With r2SCAN+rVV10, we obtain for a free-standing (111) film of 5 cation layers cut from cubic (Fm-3m) HfO2 (bare, held to its symmetry) (remark: not checked against measurements; keeps its phase only while its symmetry is held) a mean cation q_Bader (cation layer 1 from the surface, two-face average) of 2.68 e, a mean cation q_Bader (cation layer 2 from the surface, two-face average) of 2.70 e and a mean cation q_Bader (cation layer 3 from the surface, two-face average) of 2.70 e.